Simulation summary

compound  system  functional  remark  activation barrier from the separately adsorbed reactants [eV]
step from cyclo[CCCH2CH2CCH(O)CH2CH2]* and O* (initial state) to cyclo[CCCH2CH2CH(O)CCH2CH]* and OH* (final state) on the Ir(100) facet  -  optB88-vdW//rev-vdW-DF2  the same calculation in rev-vdW-DF2 missed its lab check  1.72
the reaction Rh(CH2CHCH2)3* + O* → Rh(CH2CHCH2)2* + CH2CH(CH2)O* on Rh(211) precovered with 7.9 O per nm²  1.78 nm² cell  RPBE//rev-vdW-DF2  the layer rearranges into a higher form than its reference, and a lower one may exist; the barrier may be far too high, as the path may not begin at the reactant's lowest pose; the surface itself rearranges; only an estimate, as no saddle converged  2.26
reaction Co(CH2CHCH2)(CO)3* + O* → Co(CH2CHCH)(CO)3* + OH* on the Co(0001) surface  -  rev-vdW-DF2  this method missed its lab check; a ligand is bound by another atom than usual  1.18